Computed values

Q: What does rev-vdW-DF2 give for an interstitial S atom beneath the W(110) surface (1.8 × 10¹⁴ S atoms/cm², most stable position in the 2.15–4.3 Å depth range) (remark: this method missed its lab check on pure metals; metastable, as a structure with a displaced host atom lies over 1 eV lower)?
A: The sulfur absorption energy from H2S gas with release of H2 gas (positive = endothermic) is 6.08 eV and the ΔE relative to on-surface S is 9.23 eV.

Task: estimate the r2SCAN+rVV10 on rescaled rev-vdW-DF2 geometries result for interstitial fluorine just below the Si/Ti-terminated (210) surface of TiSi (axes b < c < a, 1.0 F atoms/nm², most stable site 2.15 to 4.3 Å deep) (remark: the same calculation in rev-vdW-DF2 missed its lab check on pure metals).
Answer: absorption energy of fluorine with respect to gaseous HF minus half a molecule of H2 (negative values are exothermic) 1.76 eV and ΔE relative to on-surface F 3.33 eV